DFT results

DFT (LDA) run on uranium diantimonide [No. 205] finished: net magnetic moment = 0.67 μB/atom